Relaxed structures from a DFT study of Sn on Mg's site in MgZn3Se4 (P-43m)

They can include metastable forms and reference structures, such as a clean host or a free molecule. Learned potentials proposed many of the starting structures, and made any amorphous part.

A periodic cell (Mg5Se24SnZn18), relaxed in r2SCAN with forces of up to 0.12 eV/Å left:
48
Lattice="-5.7376 -5.7376 5.7376 -5.7376 5.7376 5.7376 -5.7376 0 -11.4751" pbc="T T T"
Se -9.968 -1.488 -7.242
Se -7.201 1.406 -7.209
Zn -8.59 -2.844 -5.666
Mg -5.728 -0.027 -5.748
Zn -8.565 2.76 -5.685
Se -12.745 4.446 -4.455
Se -7.181 -1.448 -4.228
Se -10.026 1.438 -4.246
Se -9.889 -4.161 -3.979
Zn -11.519 2.939 -2.96
Zn -14.3 -0.051 -2.895
Zn -2.972 -0.058 -2.924
Zn -5.759 2.87 -2.864
Zn -11.524 -2.818 -2.761
Zn -8.618 -0.005 -2.847
Se -4.273 -1.505 -1.454
Se -12.961 1.51 -1.488
Se -7.222 1.477 -1.467
Se -10.018 4.221 -1.455
Se -7.196 -4.262 -1.398
Se -10.027 -1.417 -1.413
Sn -16.594 0.613 -0.614
Zn -8.637 -2.856 0.013
Mg -5.753 -0.015 -0.046
Mg -11.511 0.056 0.013
Zn -8.61 2.86 0.017
Se -10.057 -4.259 1.445
Se -7.243 -1.426 1.446
Se -4.285 1.402 1.442
Se -12.956 -1.47 1.463
Se -10.021 1.479 1.487
Se -7.205 4.257 1.488
Zn -5.799 -2.831 2.837
Zn -2.782 -0.064 2.764
Zn -5.802 2.737 2.827
Zn -8.642 -0.004 2.883
Zn -11.485 2.848 2.9
Zn -14.285 -0.071 2.98
Se -7.483 -4.149 4.145
Se -4.153 3.991 4.138
Se -10.077 -1.427 4.279
Se -7.242 1.435 4.297
Mg -5.697 -0.017 5.696
Zn -8.721 -2.818 5.781
Mg -11.461 0.043 5.81
Zn -8.506 2.959 5.785
Se -7.172 -1.494 7.167
Se -9.958 1.514 7.236

A periodic cell (Mg5Se24SnZn18, charge +2), relaxed in HSE06:
48
Lattice="-5.7376 -5.7376 5.7376 -5.7376 5.7376 5.7376 -5.7376 0 -11.4751" pbc="T T T"
Se -7.211 1.482 -7.182
Zn -8.542 -2.816 -5.806
Mg -5.742 0.004 -5.702
Zn -8.558 2.838 -5.643
Se -9.995 -4.259 -4.266
Se -7.217 -1.48 -4.267
Se -10.007 1.449 -4.275
Zn -2.93 -0.082 -2.927
Zn -8.595 -0.01 -2.858
Zn -5.735 2.849 -2.852
Zn -11.531 -2.817 -2.809
Zn -11.376 2.84 -2.829
Se -7.212 -4.268 -1.489
Se -15.732 -1.463 -1.478
Se -9.995 -1.487 -1.476
Se -4.305 -1.457 -1.467
Se -12.913 1.481 -1.484
Se -7.213 1.467 -1.47
Se -10.013 4.288 -1.443
Zn -8.606 -2.893 -0.004
Mg -11.437 0.001 -0.01
Mg -5.776 0.002 0.006
Zn -8.605 2.853 -0.002
Se -7.198 4.288 1.439
Se -9.999 -4.268 1.484
Se -12.907 -1.458 1.462
Se -7.217 -1.488 1.472
Se -1.475 -1.462 1.47
Se -9.997 1.467 1.464
Se -4.295 1.48 1.476
Zn -5.676 -2.815 2.801
Zn -11.474 2.849 2.847
Zn -5.829 2.841 2.823
Zn -14.28 -0.084 2.922
Zn -8.615 -0.01 2.852
Zn -2.912 0.085 2.912
Se -7.214 -4.258 4.26
Se -9.995 -1.478 4.262
Se -4.26 -1.458 4.255
Se -7.202 1.45 4.267
Zn -8.651 2.84 5.634
Sn -5.735 -5.725 5.733
Mg -11.471 0.005 5.698
Mg -5.737 -0.002 5.734
Zn -8.668 -2.816 5.797
Se -7.212 -1.46 7.213
Se -9.997 1.483 7.173
Zn -8.557 0.086 8.553

A periodic cell (Mg5Se24SnZn18, charge +1, net moment 1 μB), relaxed in HSE06:
48
Lattice="-5.7376 -5.7376 5.7376 -5.7376 5.7376 5.7376 -5.7376 0 -11.4751" pbc="T T T"
Se -7.192 1.457 -7.209
Zn -8.553 -2.82 -5.767
Mg -5.727 0.001 -5.736
Zn -8.557 2.83 -5.695
Se -7.19 -1.451 -4.268
Se -10.006 1.461 -4.275
Se -9.921 -4.188 -4.189
Zn -14.299 0.033 -2.909
Zn -8.598 -0.001 -2.866
Zn -2.921 -0.039 -2.923
Zn -5.736 2.864 -2.864
Zn -11.496 -2.82 -2.822
Zn -11.427 2.831 -2.829
Se -7.193 -4.258 -1.459
Se -4.281 -1.463 -1.471
Se -10.001 -1.45 -1.457
Se -12.934 1.457 -1.456
Se -7.206 1.472 -1.474
Se -10.004 4.273 -1.46
Zn -8.605 -2.866 -0.004
Mg -11.459 0.004 0.015
Mg -5.754 0.003 -0.02
Zn -8.605 2.856 -0.003
Se -4.276 1.456 1.448
Se -10.017 -4.258 1.453
Se -12.929 -1.463 1.466
Se -7.211 -1.451 1.452
Se -10.005 1.473 1.468
Se -7.206 4.273 1.455
Zn -5.714 -2.82 2.815
Zn -5.782 2.83 2.821
Zn -14.289 -0.039 2.917
Zn -8.612 -0.001 2.861
Zn -2.909 0.033 2.901
Zn -11.474 2.863 2.858
Se -7.29 -4.188 4.184
Se -4.189 4.186 4.189
Se -10.021 -1.45 4.263
Se -4.28 -1.467 4.277
Se -7.203 1.461 4.269
Sn -5.734 -5.731 5.732
Mg -11.484 0.002 5.732
Mg -5.736 0.009 5.734
Zn -8.651 2.83 5.687
Zn -8.656 -2.82 5.76
Se -7.191 -1.468 7.19
Se -10.017 1.458 7.203
Se -7.28 4.189 7.277

A periodic cell (Mg5Se24SnZn18), relaxed in HSE06:
48
Lattice="-5.7376 -5.7376 5.7376 -5.7376 5.7376 5.7376 -5.7376 0 -11.4751" pbc="T T T"
Se -10.02 -1.462 -7.175
Se -7.169 1.443 -7.225
Mg -5.699 0.009 -5.764
Sn -11.444 -5.691 -5.722
Zn -8.544 -2.801 -5.724
Mg -11.466 0.021 -5.733
Zn -8.553 2.819 -5.728
Se -12.91 -1.463 -4.291
Se -7.146 -1.408 -4.259
Se -9.996 1.466 -4.265
Se -9.812 -4.077 -4.07
Se -13.061 4.115 -4.142
Zn -5.729 -2.856 -2.859
Zn -14.302 -0.006 -2.884
Zn -8.591 0.012 -2.864
Zn -2.914 0.002 -2.926
Zn -11.464 -2.798 -2.808
Zn -11.46 2.817 -2.819
Se -4.251 -1.465 -1.471
Se -7.191 1.488 -1.476
Se -9.988 4.261 -1.469
Se -7.16 -4.238 -1.412
Se -10 -1.396 -1.421
Se -12.946 1.445 -1.422
Zn -8.593 -2.827 0.003
Mg -5.725 0.011 -0.046
Zn -8.6 2.86 0
Mg -11.476 0.019 0.058
Se -10.024 -4.235 1.425
Se -7.192 -1.406 1.441
Se -4.253 1.439 1.428
Se -12.947 -1.465 1.479
Se -10.002 1.488 1.485
Se -7.212 4.258 1.472
Zn -5.731 -2.811 2.831
Zn -5.745 2.809 2.818
Zn -11.465 -2.856 2.865
Zn -14.277 0.008 2.937
Zn -8.605 0.008 2.872
Zn -2.893 -0.003 2.891
Se -7.362 -4.111 4.107
Se -4.138 4.104 4.135
Se -10.04 -1.419 4.27
Se -7.202 1.464 4.274
Zn -8.644 -2.813 5.737
Zn -8.648 2.818 5.733
Mg -11.488 0.001 5.775
Se -10.025 1.441 7.237

A periodic cell (Mg5Se24SnZn18, charge -2), relaxed in HSE06:
48
Lattice="-5.7376 -5.7376 5.7376 -5.7376 5.7376 5.7376 -5.7376 0 -11.4751" pbc="T T T"
Se -9.943 -1.26 -7.251
Se -7.2 1.499 -7.228
Se -9.971 4.234 -7.233
Zn -9.179 -3.435 -6.228
Mg -11.45 0.038 -5.756
Mg -5.856 -0.045 -5.729
Zn -8.629 2.843 -5.726
Se -7.262 -1.516 -4.292
Se -9.996 1.458 -4.231
Se -12.912 4.148 -4.204
Se -9.748 -4.138 -3.934
Zn -14.232 -0.156 -2.942
Zn -8.529 -0.03 -2.889
Zn -2.99 -0.024 -2.932
Zn -11.413 -2.829 -2.781
Zn -5.808 -2.77 -2.838
Zn -11.494 2.811 -2.815
Se -12.904 1.323 -1.477
Se -7.204 1.519 -1.478
Se -4.267 -1.46 -1.416
Se -10.01 -1.363 -1.407
Se -10.038 4.238 -1.4
Se -7.184 -4.214 -1.349
Mg -5.767 0.041 -0.011
Zn -8.625 2.84 0.033
Zn -8.599 -2.752 0.071
Mg -11.474 0.018 0.113
Se -10.11 -4.261 1.356
Se -7.167 -1.388 1.441
Se -4.234 1.501 1.402
Se -12.974 -1.47 1.501
Se -10.048 1.526 1.538
Se -7.223 4.246 1.496
Zn -8.58 -0.008 2.8
Zn -2.774 0.019 2.758
Zn -11.454 -2.859 2.851
Zn -5.708 2.829 2.876
Zn -14.27 -0.056 3.048
Zn -5.184 -3.418 3.424
Se -7.599 -3.839 3.704
Se -10.094 -1.357 4.246
Se -7.214 1.471 4.26
Sn -5.719 -5.167 5.522
Zn -8.654 -2.836 5.627
Mg -11.519 0.021 5.805
Zn -8.563 2.873 5.777
Se -7.103 -1.578 7.1
Se -9.892 1.348 7.168

A periodic cell (Mg5Se24SnZn18, charge -3, net moment 1 μB), relaxed in HSE06:
48
Lattice="-5.7376 -5.7376 5.7376 -5.7376 5.7376 5.7376 -5.7376 0 -11.4751" pbc="T T T"
Se -7.184 1.389 -7.273
Se -10.106 4.21 -7.103
Zn -9.229 -3.308 -6.453
Mg -5.623 0.041 -5.785
Zn -8.618 2.8 -5.813
Mg -11.124 -0.472 -5.519
Sn -10.548 -4.984 -4.91
Se -12.751 4.253 -4.403
Se -9.951 1.408 -4.252
Se -9.588 -2.381 -4.227
Se -6.795 -1.143 -3.995
Zn -11.625 -2.887 -3.018
Zn -11.484 2.822 -2.913
Zn -5.754 2.794 -2.894
Zn -8.605 -0.067 -2.761
Zn -2.866 -0.011 -2.812
Zn -5.725 -2.838 -2.727
Se -12.956 1.373 -1.56
Se -7.353 -4.299 -1.544
Se -7.185 1.481 -1.366
Se -10.012 4.124 -1.388
Se -4.146 -1.549 -1.335
Se -10.165 -1.336 -1.279
Zn -8.684 -2.809 -0.071
Mg -5.68 -0.036 -0.007
Zn -8.594 2.828 0.117
Mg -11.601 0.085 0.182
Se -7.28 -1.423 1.376
Se -4.248 1.475 1.412
Se -9.937 -4.249 1.459
Se -12.978 -1.576 1.484
Se -7.179 4.222 1.55
Se -10.02 1.474 1.603
Zn -2.729 -0.057 2.627
Zn -5.951 -2.967 2.722
Zn -14.626 -0.088 2.711
Zn -8.57 -0.004 2.941
Zn -5.706 2.75 2.979
Se -4.39 -1.417 3.808
Se -10.094 -1.452 4.23
Se -7.202 -4.332 4.28
Se -7.058 1.25 4.401
Zn -8.642 -2.903 5.591
Mg -11.604 -0.008 5.691
Zn -8.442 2.74 5.806
Se -7.42 -1.452 7.146
Se -10.078 1.405 7.154
Zn -8.785 -0.119 8.65

A periodic cell (Mg5Se24SnZn18, charge -1, net moment 1 μB), relaxed in HSE06:
48
Lattice="-5.7376 -5.7376 5.7376 -5.7376 5.7376 5.7376 -5.7376 0 -11.4751" pbc="T T T"
Se -7.2 1.415 -7.205
Sn -10.956 -5.143 -6.162
Zn -8.7 -2.96 -5.779
Mg -11.444 0.012 -5.752
Mg -5.751 -0.037 -5.753
Zn -8.586 2.78 -5.702
Se -12.829 4.338 -4.365
Se -12.899 -1.478 -4.3
Se -7.215 -1.479 -4.287
Se -10.016 1.448 -4.231
Se -9.776 -4.064 -3.855
Zn -14.313 -0.033 -2.853
Zn -8.602 -0.032 -2.867
Zn -2.97 -0.044 -2.925
Zn -11.535 2.902 -2.912
Zn -5.747 2.874 -2.867
Zn -5.781 -2.855 -2.843
Zn -11.512 -2.806 -2.745
Se -4.275 -1.501 -1.452
Se -12.914 1.456 -1.464
Se -7.208 1.465 -1.475
Se -10.019 -1.388 -1.373
Se -10.013 4.213 -1.432
Se -7.156 -4.253 -1.349
Zn -8.616 -2.836 0.034
Mg -5.736 -0.005 -0.041
Zn -8.611 2.832 0.023
Mg -11.497 0.047 0.073
Se -10.073 -4.261 1.419
Se -4.267 1.418 1.43
Se -12.967 -1.465 1.488
Se -7.197 -1.419 1.458
Se -10.018 1.482 1.523
Se -7.212 4.242 1.486
Zn -2.798 -0.061 2.784
Zn -5.763 2.763 2.847
Zn -5.726 -2.862 2.881
Zn -8.616 -0.014 2.892
Zn -14.275 -0.051 3.03
Se -7.495 -4.091 4.052
Se -4.137 4.031 4.133
Se -4.254 -1.427 4.245
Se -10.075 -1.42 4.287
Se -7.233 1.448 4.299
Zn -8.672 -2.828 5.757
Mg -11.459 0.018 5.832
Zn -8.55 2.911 5.813
Se -9.967 1.472 7.239

A periodic cell (Mg5Se24SnZn18, charge +2), relaxed in DD-RSH-CAM:
48
Lattice="-5.7376 -5.7376 5.7376 -5.7376 5.7376 5.7376 -5.7376 0 -11.4751" pbc="T T T"
Se -7.204 1.472 -7.178
Zn -8.54 -2.817 -5.804
Mg -5.742 0.005 -5.702
Zn -8.557 2.836 -5.645
Se -10.001 -4.267 -4.273
Se -7.209 -1.472 -4.273
Se -10.015 1.442 -4.283
Zn -2.931 -0.08 -2.927
Zn -8.595 -0.008 -2.858
Zn -5.736 2.852 -2.854
Zn -11.529 -2.817 -2.808
Zn -11.378 2.838 -2.827
Se -7.205 -4.273 -1.482
Se -15.739 -1.457 -1.471
Se -10.001 -1.479 -1.47
Se -4.311 -1.448 -1.458
Se -12.909 1.471 -1.476
Se -7.207 1.463 -1.463
Se -10.022 4.297 -1.437
Zn -8.606 -2.892 -0.004
Mg -11.436 0.002 -0.009
Mg -5.777 0.002 0.005
Zn -8.605 2.857 -0.002
Se -7.189 4.297 1.434
Se -10.006 -4.273 1.477
Se -7.211 -1.48 1.465
Se -1.468 -1.457 1.463
Se -12.901 -1.45 1.453
Se -10.003 1.463 1.458
Se -4.3 1.47 1.468
Zn -5.678 -2.816 2.8
Zn -5.828 2.839 2.821
Zn -11.473 2.852 2.848
Zn -14.28 -0.082 2.922
Zn -8.615 -0.007 2.853
Zn -2.914 0.082 2.913
Se -7.207 -4.266 4.266
Se -10.003 -1.47 4.268
Se -4.268 -1.456 4.264
Se -7.193 1.443 4.275
Zn -8.652 2.838 5.636
Sn -5.735 -5.726 5.733
Mg -11.471 0.006 5.698
Mg -5.737 -0.004 5.734
Zn -8.67 -2.817 5.795
Se -7.204 -1.458 7.204
Se -10.004 1.474 7.169
Zn -8.556 0.084 8.551

A periodic cell (Mg5Se24SnZn18, charge +1, net moment 1 μB), relaxed in DD-RSH-CAM:
48
Lattice="-5.7376 -5.7376 5.7376 -5.7376 5.7376 5.7376 -5.7376 0 -11.4751" pbc="T T T"
Se -9.927 4.191 -7.284
Se -7.187 1.454 -7.2
Zn -8.558 -2.826 -5.77
Mg -5.727 0.001 -5.736
Zn -8.561 2.833 -5.694
Se -7.187 -1.448 -4.277
Se -10.01 1.453 -4.278
Se -9.924 -4.193 -4.192
Zn -14.3 0.037 -2.908
Zn -8.598 -0.003 -2.867
Zn -2.921 -0.039 -2.919
Zn -5.734 2.863 -2.862
Zn -11.497 -2.823 -2.825
Zn -11.426 2.837 -2.834
Se -7.188 -4.265 -1.453
Se -4.291 -1.46 -1.466
Se -10.007 -1.445 -1.452
Se -12.923 1.454 -1.453
Se -7.202 1.467 -1.469
Se -10.009 4.279 -1.453
Zn -8.606 -2.867 -0.004
Mg -11.458 0.004 0.015
Mg -5.755 0.003 -0.02
Zn -8.605 2.855 -0.003
Se -10.023 -4.265 1.448
Se -7.204 -1.447 1.447
Se -4.286 1.453 1.444
Se -7.202 4.279 1.448
Se -12.92 -1.46 1.461
Se -10.009 1.467 1.464
Zn -5.713 -2.823 2.819
Zn -5.781 2.835 2.825
Zn -14.29 -0.04 2.913
Zn -8.613 -0.003 2.861
Zn -2.907 0.037 2.899
Zn -11.476 2.863 2.857
Se -7.286 -4.194 4.187
Se -4.285 -1.458 4.281
Se -10.025 -1.447 4.272
Se -7.199 1.453 4.271
Sn -5.734 -5.731 5.732
Mg -11.484 0.001 5.732
Mg -5.736 0.012 5.734
Zn -8.647 2.833 5.686
Zn -8.652 -2.826 5.762
Se -7.186 -1.459 7.186
Se -10.021 1.455 7.194
Se -7.279 4.193 7.275

A periodic cell (Mg5Se24SnZn18), relaxed in DD-RSH-CAM:
48
Lattice="-5.7376 -5.7376 5.7376 -5.7376 5.7376 5.7376 -5.7376 0 -11.4751" pbc="T T T"
Se -10.028 -1.456 -7.167
Se -7.162 1.434 -7.221
Mg -5.697 0.009 -5.766
Sn -11.441 -5.69 -5.721
Zn -8.541 -2.797 -5.724
Mg -11.466 0.022 -5.734
Zn -8.55 2.816 -5.729
Se -12.902 -1.457 -4.299
Se -7.137 -1.399 -4.266
Se -10.003 1.46 -4.272
Se -9.813 -4.077 -4.071
Se -13.058 4.117 -4.146
Zn -5.73 -2.855 -2.859
Zn -14.299 -0.005 -2.885
Zn -8.591 0.013 -2.865
Zn -2.917 0.004 -2.929
Zn -11.465 -2.794 -2.805
Zn -11.46 2.814 -2.817
Se -4.256 -1.46 -1.465
Se -7.184 1.481 -1.471
Se -9.994 4.266 -1.464
Se -7.153 -4.244 -1.403
Se -10.007 -1.387 -1.411
Se -12.941 1.437 -1.413
Zn -8.594 -2.827 0.003
Mg -5.725 0.011 -0.049
Zn -8.601 2.859 -0.001
Mg -11.477 0.019 0.061
Se -10.031 -4.24 1.416
Se -7.185 -1.398 1.433
Se -4.259 1.43 1.418
Se -12.943 -1.459 1.472
Se -10.009 1.482 1.48
Se -7.206 4.263 1.467
Zn -5.73 -2.808 2.829
Zn -5.746 2.805 2.815
Zn -11.464 -2.856 2.864
Zn -14.274 0.009 2.94
Zn -8.604 0.008 2.873
Zn -2.896 -0.001 2.893
Se -7.358 -4.116 4.111
Se -4.142 4.105 4.137
Se -10.049 -1.411 4.277
Se -7.196 1.458 4.281
Zn -8.646 -2.81 5.737
Zn -8.651 2.814 5.733
Mg -11.489 0 5.777
Se -10.033 1.432 7.233

A periodic cell (Mg5Se24SnZn18, charge -1, net moment 1 μB), relaxed in DD-RSH-CAM:
48
Lattice="-5.7376 -5.7376 5.7376 -5.7376 5.7376 5.7376 -5.7376 0 -11.4751" pbc="T T T"
Se -7.197 1.407 -7.198
Sn -10.961 -5.15 -6.159
Zn -8.702 -2.96 -5.784
Mg -11.446 0.019 -5.751
Mg -5.752 -0.041 -5.758
Zn -8.591 2.779 -5.701
Se -12.813 4.356 -4.382
Se -12.889 -1.467 -4.31
Se -7.212 -1.475 -4.304
Se -10.024 1.442 -4.231
Se -9.784 -4.074 -3.863
Zn -14.31 -0.028 -2.853
Zn -8.6 -0.034 -2.868
Zn -2.971 -0.045 -2.927
Zn -11.539 2.906 -2.917
Zn -5.787 -2.853 -2.843
Zn -11.515 -2.805 -2.745
Se -12.899 1.447 -1.454
Se -7.201 1.461 -1.472
Se -4.279 -1.5 -1.446
Se -10.031 -1.379 -1.365
Se -10.02 4.213 -1.429
Se -7.149 -4.26 -1.338
Zn -8.617 -2.834 0.035
Mg -5.736 -0.007 -0.044
Zn -8.61 2.831 0.025
Mg -11.495 0.048 0.08
Se -10.081 -4.27 1.409
Se -4.277 1.408 1.424
Se -12.964 -1.46 1.479
Se -7.183 -1.415 1.452
Se -10.023 1.48 1.524
Se -7.204 4.247 1.483
Zn -2.795 -0.06 2.779
Zn -11.482 -2.862 2.869
Zn -5.719 -2.863 2.883
Zn -8.615 -0.017 2.891
Zn -5.764 2.762 2.85
Zn -14.272 -0.053 3.033
Se -7.485 -4.102 4.061
Se -4.147 4.046 4.142
Se -10.082 -1.414 4.299
Se -4.261 -1.41 4.255
Se -7.233 1.442 4.305
Zn -8.671 -2.83 5.761
Mg -11.46 0.017 5.834
Zn -8.545 2.915 5.816
Se -9.972 1.463 7.228

A periodic cell (Mg5Se24SnZn18, charge -2), relaxed in DD-RSH-CAM:
48
Lattice="-5.7376 -5.7376 5.7376 -5.7376 5.7376 5.7376 -5.7376 0 -11.4751" pbc="T T T"
Se -9.947 -1.24 -7.245
Se -7.203 1.497 -7.227
Se -9.996 4.258 -7.21
Zn -9.152 -3.391 -6.203
Mg -11.454 0.042 -5.75
Mg -5.868 -0.05 -5.743
Zn -8.634 2.846 -5.727
Se -12.834 -1.574 -4.376
Se -4.388 1.46 -4.399
Se -7.271 -1.531 -4.329
Se -10.001 1.45 -4.235
Se -12.898 4.144 -4.216
Se -9.749 -4.152 -3.927
Zn -14.239 -0.15 -2.932
Zn -8.533 -0.044 -2.899
Zn -3.003 -0.032 -2.949
Zn -11.409 -2.829 -2.774
Zn -5.818 -2.781 -2.848
Zn -11.489 2.807 -2.809
Se -12.896 1.319 -1.463
Se -7.199 1.5 -1.48
Se -4.285 -1.455 -1.419
Se -10.009 -1.357 -1.386
Se -10.042 4.239 -1.388
Se -7.174 -4.221 -1.337
Mg -5.762 0.044 -0.01
Zn -8.624 2.827 0.034
Zn -8.589 -2.759 0.087
Mg -11.474 0.017 0.12
Se -7.127 -1.397 1.45
Se -4.239 1.5 1.398
Se -12.968 -1.47 1.496
Se -10.045 1.508 1.541
Se -7.215 4.245 1.488
Zn -2.764 0.02 2.741
Zn -8.565 -0.022 2.808
Zn -11.45 -2.868 2.851
Zn -5.706 2.83 2.883
Zn -14.261 -0.064 3.059
Zn -5.205 -3.369 3.388
Se -7.616 -3.838 3.686
Se -10.105 -1.351 4.253
Se -7.207 1.465 4.268
Sn -5.722 -5.127 5.522
Zn -8.655 -2.833 5.624
Mg -11.518 0.02 5.811
Zn -8.568 2.877 5.769
Se -9.896 1.345 7.159

A periodic cell (Mg5Se24SnZn18, charge -3, net moment 1 μB), relaxed in DD-RSH-CAM with forces of up to 0.11 eV/Å left:
48
Lattice="-5.7376 -5.7376 5.7376 -5.7376 5.7376 5.7376 -5.7376 0 -11.4751" pbc="T T T"
Se -7.178 1.383 -7.257
Se -10.114 4.213 -7.094
Zn -9.215 -3.291 -6.465
Mg -5.616 0.042 -5.786
Zn -8.621 2.801 -5.808
Mg -11.118 -0.48 -5.515
Sn -10.564 -4.979 -4.929
Se -12.74 4.263 -4.414
Se -9.956 1.398 -4.259
Se -9.586 -2.383 -4.226
Se -6.786 -1.148 -4.018
Zn -11.622 -2.868 -2.99
Zn -11.477 2.825 -2.918
Zn -5.76 2.788 -2.895
Zn -8.611 -0.087 -2.774
Zn -2.875 -0.018 -2.815
Zn -5.728 -2.842 -2.731
Se -12.938 1.371 -1.555
Se -7.347 -4.313 -1.538
Se -7.185 1.46 -1.369
Se -10.012 4.13 -1.382
Se -4.156 -1.55 -1.325
Se -10.187 -1.329 -1.271
Zn -8.686 -2.807 -0.081
Mg -5.677 -0.034 -0.007
Zn -8.591 2.821 0.115
Mg -11.606 0.09 0.19
Se -7.276 -1.416 1.363
Se -4.255 1.475 1.405
Se -9.938 -4.252 1.451
Se -12.98 -1.563 1.485
Se -7.172 4.223 1.545
Se -10.022 1.466 1.6
Zn -2.72 -0.046 2.624
Zn -5.954 -2.965 2.723
Zn -14.627 -0.076 2.72
Zn -8.567 -0.007 2.944
Zn -5.708 2.745 2.983
Se -4.396 -1.396 3.805
Se -10.106 -1.447 4.234
Se -7.204 -4.339 4.281
Se -7.048 1.234 4.414
Zn -8.641 -2.898 5.592
Mg -11.602 -0.011 5.695
Zn -8.438 2.735 5.808
Se -7.413 -1.444 7.147
Se -10.084 1.4 7.152
Zn -8.784 -0.115 8.659
